When a (11-20) film of MgCN2 (about 8 Å thick, with Zn for the outermost Mg) is calculated with HISS+SOC, the E_vac − E_CBM is 1.78 eV.